PBE0 gives Ba2CdTe2F2 [P-4m2] a stiffness matrix element C33 of 49.05 GPa, a stiffness matrix element C44 of 24.60 GPa, an isotropic Poisson ratio (VRH) of 0.285, a longitudinal wave speed cL in a polycrystal of 3.476 km s⁻¹, a polycrystalline shear wave velocity of 1.906 km s⁻¹ and a θD from elastic constants of 206.9 K.
GGA-PBEsol gives Ta3W2Ru [P4/mmm] a min. optical phonon freq. at Γ (imag. as negative) of 80.98 cm-1, a 300 K lattice-scattering resistivity in the basal plane of 10.11 μΩ cm, a c-axis electron-phonon resistivity at 300 K of 13.03 μΩ cm, an electron-phonon coupling parameter of 0.322 and an electronic mean free path ℓ at 300 K of 11.59 nm.